Simulation summary

According to HSE06, Zr₄Se₇S (R3m, No. 160) has an enthalpy of mixing ΔH_mix from the Fd3̄m end members ZrS₂ and ZrSe₂ of 0.643 meV atom⁻¹.